Computed values

| crystal | symmetry | case | functional | result |
|---|---|---|---|---|
| trigonal SrAl2Si2 | P-3m1 | -1.5% (0001) biaxial strain | PET-MAD-S 1.6 (machine-learned potential) | energy relative to the unstrained cell 4.573 meV/atom; mean in-plane stress, positive in tension -2.187 GPa |
| orthorhombic SiWO4 | Cmmm | - | RPBE | lowest optical phonon at the zone centre (negative if imaginary) 153.4 cm⁻¹ |
| rhombohedral CdZn2In2O6 | R3m | - | DFT (PBEsol) | calculated band gap 0.36 eV |
| cubic RbKCd2F6 | Fm-3m | - | HSE06@PBE | calculated smallest direct gap 4.989 eV |